Q: What does DFT (LDA) give for Rb2Ca2SbBi (space group P4mm) (-3% uniaxial strain along [100])?
A: The strain energy Es is 3.794 meV per atom and the axial stress under uniaxial loading (tensile positive) is -1.008 GPa.